Calculated properties

With r2SCAN+rVV10, we obtain for acetic acid adsorbed on W(110), with half a layer of O in threefold hollows (2×1) (coverage 0.88 per nm², intact) a shortest bond from adsorbate O to surface W of 2.19 angstrom, a minimum H···O distance of the O–H···O hydrogen bonds donated by the adsorbate of 1.55 angstrom, a largest change in C-O bond length on adsorption of -0.068 angstrom, a largest change in O-H bond length on adsorption of 0.058 angstrom and a largest Δd(C-C) on adsorption of -0.019 angstrom.